V_O near the SiO<sub>2</sub>/Si(001) interface, 1.3 Å into the amorphous SiO2 from interface 1, total charge 0, reaction: Si-Si + HF → Si-F + H-Si by HISS (remark: one path at one site in one model; not checked against measurements) → energy of the initial state with respect to the neutral site plus free HF 0.10 eV, energy at the top of the minimum-energy path relative to the unreacted neutral site and isolated HF 1.72 eV, final-state energy relative to the isolated neutral site and gas-phase HF -1.48 eV
an O vacancy near the interface of orthorhombic Hf0.5Zr0.5O2(100) on amorphous SiO2, 1.8 Å into the amorphous SiO2 from interface 1, total charge 0, reaction: Si-Si + HF → Si-F + H-Si by RPBE (remark: one path at one site in one model; an end point may not be fully relaxed; may include a change elsewhere in the stack; not checked against measurements) → energy of the initial state with respect to the neutral site plus free HF 0.12 eV, energy at the top of the minimum-energy path relative to the unreacted neutral site and isolated HF 1.85 eV
regular Hf-O bond in the interfacial region of orthorhombic HfO<sub>2</sub>(100) on amorphous SiO<sub>2</sub>, 0.6 Å into the orthorhombic HfO2 from interface 1, total charge 0, reaction: Hf-O + HF → Hf-F + H-O by r2SCAN (remark: one path at one site in one model; not checked against measurements) → energy of the initial state with respect to the neutral site plus free HF -0.51 eV, energy at the top of the minimum-energy path relative to the unreacted neutral site and isolated HF -0.11 eV, final-state energy relative to the isolated neutral site and gas-phase HF -0.60 eV